Simulation summary

At the TM level, neutral nitrogen at an interstitial site in La8RhGe5 (space group #82) (28-atom host supercell) shows an electronic DOS in a window of about ±0.4 eV centered on the Fermi energy of 0.559 states/eV per atom.

At the r2SCAN level, a neutral vacant aluminum site (site 1 of 5) in ordered Ga0.5Al2.5N2P (space group #156) (36-site supercell, all Δμ = 0 relative to the elemental phases) shows a defect formation enthalpy ΔHf of 4.66 eV.

According to r2SCAN+D3(BJ)+SOC, AgSn4Se5 (space group I4/m) (remark: doubtful: it includes the strain energy of another functional's geometry) has a heat of formation of -0.38 eV/atom.

According to r2SCAN, a neutral gold-on-gallium antisite (site 2 of 3) in Ca4AuGa3 (space group #25) (32-site supercell, all Δμ = 0 relative to the elemental phases) has a defect formation enthalpy ΔHf of -0.40 eV.